First-principles data

| Formula | Symmetry | System | Method | Remark | Result |
|---|---|---|---|---|---|
| Ba6Ga5N | R-3c, #167 | (10-11)-oriented surface, top layer Ga, then Ba, BaGa (out of Ba2Ga) and Ba | DFT-r2SCAN | - | WF 2.25 eV |
| ZrOsAs | P-62m, #189 | (10-10)-oriented surface, top layer Os, then ZrOsAs | DFT-r2SCAN | - | WF 4.68 eV |
| RuPSe | P2_1/c, #14 | v_Se defect, growth conditions most conducive to defect formation | r²SCAN with HSE06 band edges | - | formation energy for E_F in the middle of the band gap 2.78 eV |
| CaZn2Ge2 | I4/mmm, #139 | (112)-oriented surface, top layer Ge, then CaZn2 | DFT-r2SCAN | - | direction-averaged surface stress (tensile positive) 2.7 N/m |
| ordered Cd0.5Zn0.5SiP2 | I-4, #82 | O_P defect | DFT-HSE06 | - | (+/−) transition level above the valence band 1.61 eV; (+/−) transition level below the conduction band 0.53 eV |
| A-type La2O3 | - | nearest-neighbor F_O–v_La pair | DFT-r2SCAN | F_O–v_La can rearrange into a lower defect | (2−/3−) triple acceptor level above the valence band 4.39 eV; (3−/4−) transition level above the valence band 4.45 eV |
| MgInAlTe4 | I-4, #82 | v_Te defect | DD-RSH-CAM | - | (2+/0) transition level above the valence band 0.84 eV; (2+/0) transition level below the conduction band 1.68 eV |
| VWO4 | Cmmm, #65 | - | r²SCAN+U | - | d_NN(W–O) 1.90 Å; d_NN(V–O) 1.98 Å |
| ZrTe0.125O1.875 | P2_1/c, #14 | random mixed crystal | DFT-r2SCAN | The cell didn't keep the structure that is given, since its atoms moved up to 1.7 Å from their sites, so its values are those of a distorted form | mean atomic volume 13.7 A^3/atom |
| celestite (SrSO4) | - | (100)-oriented surface, top layer O, then S, 2 O and Sr | DFT-r2SCAN | - | outward relaxation of surface O atoms relative to the slab center 0.18 Å |
| ZnS0.889Te0.111 | F-43m, #216 | random mixed crystal | r²SCAN+rVV10 | - | avg. NN spacing (Zn–Te) 2.56 Å; avg. NN spacing (Zn–S) 2.34 Å |
| Rb2PdF6 | Fm-3m, #225 | Rb_i defect | DD-RSH-CAM | further charges may be stable | (+/0) donor level above the valence band 6.27 eV; (+/0) donor level below the conduction band 2.90 eV |